Computed values

Q: What does HSE06 give for monoclinic K$_2$Li$_2$HfSe$_4$ in C2/m, No. 12?
A: The theoretical direct gap E$_g$^dir is 1.87 eV, the theoretical energy gap including spin-orbit interaction is 1.78 eV and the theoretical minimum direct band gap with spin-orbit coupling is 1.78 eV.

Q: What does r2SCAN+U+rVV10 give for tetragonal Cs$_2$TlMn$_2$Cl$_7$ in I4/mmm, No. 139?
A: The cell volume per atom is 28 A^3/atom.

Q: What does r²SCAN give for tetragonal TiFeNi$_6$ in P4/mmm, No. 123?
A: The Im ε$_{inter}$ at ħω = 0.5 eV is 34, the Im ε$_{inter}$ at ħω = 0.75 eV is 57, the Im ε$_{inter}$ at ħω = 1 eV is 50, the Im ε$_{inter}$ at ħω = 1.25 eV is 50, the Im ε$_{inter}$ at ħω = 1.5 eV is 48 and the Im ε$_{inter}$ at ħω = 2 eV is 45.

Q: What does r2SCAN+rVV10 give for La3SnO in P-1?
A: The C$_{24}$ is 11.8 GPa, the C$_{25}$ is -2.5 GPa, the C$_{26}$ is -0.2 GPa, the C$_{34}$ is 4.2 GPa, the C$_{35}$ is 2.6 GPa and the C$_{36}$ is -2.1 GPa.